First-principles data

1. CH3C(CH3)NC(CH2)NCH(CH2)CH2* on NiSi(010) (Ni/Si termination, cell with b < a < c): rev-vdW-DF2 d(C_ads–Ni_surf), shortest 2.02 angstrom, d(N_ads–Si_surf), shortest 1.75 angstrom, d(C_ads–Si_surf), shortest 1.94 angstrom, longest intra-adsorbate C-C bond length 1.55 angstrom, largest C-N bond length inside the adsorbate 1.50 angstrom